compound  symmetry  system  functional  remark  CBM effective mass [m0]  experiment
PbMn2Cl6  P-31m  -  DFT-PBEsol  -  1.22  -
Be2CdHgSe4  I-42m  -  mTASK  -  0.21  -
Sr2B2O5 (distrontium diborate)  Immm  -  DFT (LDA)  -  0.53  -
ZnAt2  I-42d  -  mTASK  -  0.48  -
AsOF  Cc  +1% biaxial strain in the (100) plane  PBEsol+D3  -  0.85  -
Na4TeO5  I4  -0.5% biaxial strain in the (110) plane  DFT-PBEsol  -  0.47  -
C5H12Te4  I-4  -  r²SCAN+rVV10  doubtful  1.03  -
In3Ga5P6As2  R3m  -  DFT-PBEsol  doubtful: the gap is so narrow that the bands may be inverted  0.07  -
Rb2Sb2TeSe3  P1  -  SCAN  -  0.49  -
C3HClO3  P21/c  -  rVV10  -  4.36  -
K2Li2HfS4  C2/m  -  rev-vdW-DF2  doubtful  0.54  -
C22H24S2  P-1  at 1 GPa  r²SCAN+D3(BJ)  doubtful  3.07  -
8H-zinc(II) sulfide  -  -1.2% biaxial strain in the (11-20) plane  DFT-r2SCAN  -  0.20  unstrained ZnS (hexagonal (C6v)): electron mass = 0.28 m_e (single crystal)
Rb2LiAuH6  I4/mmm  -  PBEsol+D3  -  0.88  -
C14H18Br2At2N2  P-1  -1.5% uniaxial strain along [100]  DFT-PBEsol  doubtful: the cell isn't fully relaxed  3.62  -
As5P  -  sheet, +0.75% biaxial strain in its plane  DFT-PBEsol  -  0.30  -
K2BaSnI6  R3  at 2 GPa  DFT-PBEsol  doubtful  1.50  -
tetragonal CsAuBr3 perovskite  I4/mmm  -2.4% biaxial strain in the (001) plane  revTPSS  -  0.12  -
C12H4Cl4S4  P21/c  at 3 GPa  DFT (LDA)  doubtful  7.56  -
HfGeN2O  Cc  -1.5% biaxial strain in the (001) plane, other dimensions held  DFT-HSE06  -  0.56  -
Cs5AgAs2  R-3m  -  DFT-PBEsol  -  0.20  -
Ba4Ga6O12S  I-43m  -  AM05  -  0.43  -
C6H5NO3  P21/m  at 4 GPa  r²SCAN+D3(BJ)  -  1.43  -
MgCd4S3Te2  R3m  on the lattice of MgZn4S3Te2  DFT-PBEsol  doubtful: the gap is so narrow that the bands may be inverted  0.13  -
C10H10FeN4O10  P-1  -  r²SCAN+rVV10  doubtful  5.28  -
Mg4CdSnS6  P2/m  on the lattice of Mg4CdZnS6  TASK  -  0.38  -
Hf2SnSSe5  P3m1  +2% biaxial strain in the (0001) plane, other dimensions held  rev-vdW-DF2  -  0.47  -
Ca2AlTaO6  Fm-3m  on the lattice of Sr2AlTaO6  mBJ  -  1.00  -
Hg3Zn5S6Te2  P3m1  -  HISS+SOC  -  0.17  -
PbAs2S4  R-3m  -  rVV10  -  0.22  -
BeCdSnO4  P-42c  -  DFT-PBEsol  -  0.24  -
NaBiTi2O6 (NBT)  C2/c  -  optPBE-vdW  doubtful  3.56  -